compound  system  theory  remark  bond length F-C [Å]  height above the adsorbate-free surface's top heavy atom [Å]
fluorinated (-111) face of monoclinic-phase HfO2 carrying 18.3 fluorine atoms per square nanometer  F atom (bonded to C; one of 3 alike) of intact adsorbed CF3COOH, adsorbate coverage of 0.76 per nm²  r2SCAN+rVV10  the surface is metastable, as it has a lower form; a bond of the surface opens  1.34  3.3